Computed values

* Ag-doped Σ13 (431)[-111] symmetric tilt GB in fcc Cu, solute in place of Cu, solute density per area 3.07 nm⁻²: DFT (r2SCAN) min. Ag-Cu interatomic distance, d_min 2.60 Å, QTAIM (Bader) atomic charge of the Ag solute -0.06 e, increase in normal expansion over the pure, solute-free grain boundary 0.12 Å